DFT results

HSE06 on r2SCAN+rVV10 geometries run on a free-standing (011) film of 8 cation layers cut from polar orthorhombic (Pca21) HfO2, polar axis c, in-plane lattice relaxed, with areas as cut, bare, faces named by its polarization as cut (remark: not checked against measurements; the film left that phase as it relaxed, and what it became depends on the search) finished: excess energy per surface area (mean of both faces, relative to the crystal) = 0.962 J/m², energy relative to the bulk monoclinic (P21/c) phase = 351.1 meV per cation, vacuum level at the polarization's positive face minus that at its negative face = 0.00 eV
one-shot HSE06 on r2SCAN+rVV10 orbitals and geometries run on freestanding (001)-oriented ZrO2 thin film 6 cation layers thick, cut from the ferroelectric orthorhombic Pca2_1 phase, 2 H2O added per 27 Å² cell on each of the two surfaces, polar c axis, (+) and (−) faces those of the as-cut slab (remark: not checked against measurements; the film left that phase as it relaxed, and what it became depends on the search) finished: excess energy per surface area (mean of both faces, relative to the crystal and free H2O at 0 K) = -0.159 J/m², energy relative to the bulk monoclinic (P21/c) phase and free H2O at 0 K = 18.3 meV per cation
PBEsol on r2SCAN+rVV10 geometries run on freestanding (001)-oriented Hf0.5Zr0.5O2 thin film 3 cation layers thick, cut from the ferroelectric orthorhombic Pca2_1 phase, c-axis polarization, alternating hafnium and zirconium planes, uncovered surfaces (remark: not checked against measurements; includes the effect of the field from its faces' net charge; it may have no barrier to the lower form; only metastable) finished: excess energy per surface area (mean of both faces, relative to the crystal) = 2.178 J/m², energy relative to the bulk monoclinic (P21/c) phase = 1253.9 meV per cation